Calculated properties

* ZrNi₃Si₂ in P6/mmm, No. 191: hybrid DFT (HSE06) (remark: doubtful) lowest optical phonon frequency at Γ (imaginary shown as negative) 111.7 cm⁻¹
* ordered GaAs₀.₅Sb₀.₅ in P3m1, No. 156, +2.4% strain along the [112̄0] axis, no transverse cell relaxation: MACE-MPA-0 (machine-learned potential) lowest optical phonon frequency at Γ (imaginary shown as negative) 38.81 cm⁻¹